Calculations on Cs3Ca2PaO6 (#12) with r2SCAN shifted to the HSE06 gap yield a refractive index at 589 nm normal to the ab plane of 1.90, a RI at 589 nm (along a) of 1.93 and a refractive index nb at 589 nm of 1.93.